First-principles data

formula  space group  system  theory  result
ordered Hf0.5Zr0.5I4  P2  -  PBE+D3(BJ)  volume per atom 39.8 Å^3/atom
Er2Fe17C2  C2/m  -  DFT (PBE)  volume per atom 12.5 Å^3/atom
Al2Cu  P-3m1  -  DFT (PBE)  density of states within about 0.2 eV of the Fermi energy 0.245 states/eV per atom; mean magnitude of the group velocity on the Fermi surface 10.15 10⁵ m/s
PtGe  Pnma  with the lattice vectors of NiGe  DFT (PBEsol)  mean NN distance 2.387 Å; mean bond length between the Pt site and its 10 nearest neighbours 2.553 Å
ReMoS2Te2  P3m1  +0.8% biaxial strain parallel to (0001)  DFT (PBEsol)  density of states within about 0.2 eV of the Fermi energy 0.444 states/eV per atom
ZrOS  P-4m2  5 GPa  PBE0@PBE  calculated bandgap 3.55 eV
TaMo  Pm-3m  -  DFT-LDA  density of states within about 0.2 eV of the Fermi energy 0.580 states/eV per atom; mean magnitude of the group velocity on the Fermi surface 8.193 10⁵ m/s; unscreened plasma energy averaged over polarisation directions 8.238 eV; (ρλ)_avg over directions 6.593 10⁻¹⁶ Ω m²
WSSe  -  sheet  DFT-LDA  calculated minimum direct band gap 1.708 eV